Crystal; Symmetry; System; Functional; Result
CdS3Zn2; Cmc21, no. 36; -; GW (G0W0 from r²SCAN); calculated band gap 3.02 eV
KAlTe2; P42/m; -1.5% biaxial strain in the (001) plane; GW (G0W0 from r²SCAN); calculated band gap 3.71 eV
As8InPbSi2Zn4; Amm2, no. 38; -; PBEsol; volume 23.3 Å³ per atom
CaO6PbTe; P312, no. 149; -; LDA; mean electron effective mass 0.38 electron masses